Computed values

- wurtzite GaN in P63mc, In on Ga's site next to Mn on Ga's site, charge +1, spin 3/2, about C1 symmetry, nucleus: Ga with 4 N at 1.93 to 1.99 Å, 3.21 Å from the atom with the most spin: HSE06 (remark: the isotropic part lacks core polarization) isotropic hf interaction constant a of ⁶⁹Ga 23.8 MHz, b(⁶⁹Ga) (axial hf term, A∥ = a + 2b) 1.91 MHz
- β-Ga2O3 in C2/m, Al on Ga's site next to Li on Ga's site, charge -1, spin 1/2, on the Ga site with 4 O at a mean 1.84 Å and the Ga site with 6 O at a mean 2.00 Å, about C1 symmetry, nucleus: Ga with 4 O at 1.83 to 1.86 Å, 4.27 Å from the atom with the most spin: PBEsol on HSE06 geometries (remark: the isotropic part lacks core polarization) isotropic hf interaction constant a of ⁶⁹Ga -5.20 MHz, b(⁶⁹Ga) (axial hf term, A∥ = a + 2b) 0.21 MHz